Simulation summary

orthorhombic ErAlGeO5 (Pbam), (201)-oriented surface | DFT-r2SCAN | adsorption energy of NH3 on a metal or metalloid ion: -1.27 eV
rhombohedral MgZrO3 (R-3), (11-20)-oriented surface, on: cation | DFT-r2SCAN | adsorption energy of NH3 on a metal or metalloid ion: -1.74 eV
monoclinic Y2MnFeO6 (P21/c), (211)-oriented surface, on: cation | r²SCAN+U | adsorption energy of NH3 on a metal or metalloid ion: -1.23 eV
monoclinic Ba5SrO6 (C2/m), (131)-oriented surface | DFT-r2SCAN (remark: with the NH3 split) | adsorption energy of NH3 on a metal or metalloid ion: -0.68 eV
La2Sn2O7 (P-1), (001) surface | DFT-r2SCAN (remark: with the NH3 split) | adsorption energy of NH3 on a metal or metalloid ion: -1.63 eV
rhombohedral Y3VO6 (R-3), (21-34)-oriented surface | r²SCAN+U | adsorption energy of NH3 on a metal or metalloid ion: -1.28 eV
rhombohedral Gd6WO12 (R-3), (0001)-oriented surface | DFT-r2SCAN | adsorption energy of NH3 on a metal or metalloid ion: -0.73 eV
monoclinic HfV2O6 (C2/m), (001)-oriented surface, on: cation, u: V 3 | r²SCAN+U with 3 eV on V | adsorption energy of NH3 on a metal or metalloid ion: -0.97 eV
LBO (LiB3O5) (Pna21), (110)-oriented surface | DFT-r2SCAN | adsorption energy of NH3 on a metal or metalloid ion: -1.58 eV
orthorhombic GeVO4 (Cmmm), (100)-oriented surface | r²SCAN+U | adsorption energy of NH3 on a metal or metalloid ion: -1.24 eV
LaHfSbO6 (P312), (0001) surface | DFT-r2SCAN | adsorption energy of NH3 on a metal or metalloid ion: -1.09 eV
rhombohedral MgMnZr2O6 (R3), (10-11)-oriented surface | r²SCAN+U (remark: with the NH3 split) | adsorption energy of NH3 on a metal or metalloid ion: -1.46 eV
monoclinic InIr2O6 (P21/m), (100)-oriented surface | DFT-r2SCAN | adsorption energy of NH3 on a metal or metalloid ion: -1.28 eV
tetragonal Ba3Hf2O7 (I4/mmm), (001)-oriented surface | DFT-r2SCAN | adsorption energy of NH3 on a metal or metalloid ion: -0.60 eV